Mn2IrIn [F-43m] | HSE06 hybrid DFT (remark: not the ground state) | D(E) averaged from about 0.2 eV below to about 0.2 eV above E_F 0.289 states/eV per atom | spin polarisation near the Fermi level 15.50 % | polycrystalline shear modulus in the Voigt-Reuss-Hill approximation 37.51 GPa | E_Hill 102.7 GPa | C11 137.2 GPa | C12 126.9 GPa